Calculated properties

crystal & case & functional & remark & Zr 3d XPS chemical shift relative to the defect-free host [eV] \\
\hline
monoclinic ZrO$_{2}$ & Pd$_\text{Zr}$, charge -2, atom: Zr with 7 O at 1.96 to 2.30 Å, 4.1 Å from the defect & PBEsol ΔSCF on r2SCAN geometries & such values missed their lab check, which had only other elements & -0.65 \\